When the N_{O}–Hf_{Al} complex in α-aluminium oxide in R-3c (charge -1, spin 1/2, about C1 symmetry, nucleus: Al with 6 O at 1.81 to 1.99 Å, 3.58 Å from the atom with the most spin) is calculated with r2SCAN on HSE06 geometries, the aluminum-27 nuclear quadrupole coupling eQV_zz/h is -4.12 MHz and the spin density integrated over the atom's Voronoi cell is 0.004 electrons.

We ran r2SCAN on HSE06 geometries on Si on Al's site next to a vacancy of Al in wurtzite AlN in P63mc (charge +1, spin 3/2, about C1 symmetry, nucleus: Al with 4 N at 1.87 to 1.89 Å, 4.64 Å from the atom with the most spin) (remark: the ground state is unsure) and found that its aluminum-27 nuclear quadrupole coupling eQV_zz/h is 3.45 MHz and its spin density integrated over the atom's Voronoi cell is -0.002 electrons.

When the Ti_{Hf}–Al_{Si} complex in hafnium orthosilicate in I41/amd (charge +2, spin 3/2, about C1 symmetry, nucleus: Al with 4 O at 1.69 to 1.81 Å, part of the defect, 1.81 Å from the atom with the most spin) is calculated with PBEsol on HSE06 geometries, the aluminum-27 nuclear quadrupole coupling eQV_zz/h is -12.7 MHz and the spin density integrated over the atom's Voronoi cell is -0.004 electrons.

We ran HSE06 on the Ge_{Si}–Al_{Si} complex in 4H-carborundum (4H polytype, charge 0, spin 1/2, on the hexagonal site of Si and the hexagonal site of Si, about C1 symmetry, nucleus: Al with 4 C at 1.96 to 2.01 Å, part of the defect, 2.01 Å from the atom with the most spin) (remark: probably depends on the cell's size) and found that its aluminum-27 nuclear quadrupole coupling eQV_zz/h is 7.07 MHz, its ηQ is 0.26, its spin density integrated over the atom's Voronoi cell is 0.023 electrons, its Ns↑ − Ns↓ in the atom's PAW sphere is -0.003 electrons, its l = 1 component of the spin population in the atom's PAW sphere is 0.015 electrons and its integrated d spin density inside the atomic PAW sphere is 0.010 electrons.